r2SCAN+rVV10 gives C<sub>18</sub>H<sub>16</sub>N<sub>2</sub>S<sub>3</sub> in C2/c a minimum carbon–hydrogen bond distance d<sub>min</sub> of 1.08 Å, a minimum carbon–nitrogen bond distance d<sub>min</sub> of 1.30 Å, a minimum C–C interatomic distance of 1.39 Å and a minimum carbon–sulfur bond distance d<sub>min</sub> of 1.73 Å.

r²SCAN gives Ti3Rh2Cu in Cmmm a minimum titanium–copper bond distance d<sub>min</sub> of 2.64 Å and a minimum titanium–rhodium bond distance d<sub>min</sub> of 2.66 Å.

r²SCAN predicts that Na4Np3VS8 in R-3m has a minimum vanadium–sulfur bond distance d<sub>min</sub> of 2.66 Å, a minimum neptunium–sulfur bond distance d<sub>min</sub> of 2.76 Å and a minimum sodium–sulfur bond distance d<sub>min</sub> of 2.88 Å.

r2SCAN+rVV10 predicts that ThTe<sub>2</sub>Cl<sub>2</sub> in C2/m has a minimum thorium–chlorine bond distance d<sub>min</sub> of 2.77 Å and a minimum Te–Te interatomic distance of 2.87 Å.

r2SCAN+U gives Pu<sub>3</sub>CaK<sub>4</sub>O<sub>12</sub> in Im-3m a minimum plutonium–oxygen bond distance d<sub>min</sub> of 1.92 Å, a minimum calcium–oxygen bond distance d<sub>min</sub> of 2.34 Å and a minimum potassium–oxygen bond distance d<sub>min</sub> of 3.01 Å.

r²SCAN predicts that PbKHF<sub>6</sub> in P1 has a minimum hydrogen–fluorine bond distance d<sub>min</sub> of 1.03 Å, a minimum lead–fluorine bond distance d<sub>min</sub> of 2.01 Å and a minimum potassium–fluorine bond distance d<sub>min</sub> of 2.68 Å.

r²SCAN predicts that Ni<sub>2</sub>Co in C2/m has a minimum Co–Co interatomic distance of 2.28 Å and a minimum cobalt–nickel bond distance d<sub>min</sub> of 2.34 Å.

r²SCAN predicts that Ru<sub>5</sub>Zr<sub>2</sub>MgSi<sub>2</sub> in P4/mbm has a minimum ruthenium–silicon bond distance d<sub>min</sub> of 2.32 Å, a minimum magnesium–ruthenium bond distance d<sub>min</sub> of 2.70 Å and a minimum zirconium–silicon bond distance d<sub>min</sub> of 2.73 Å.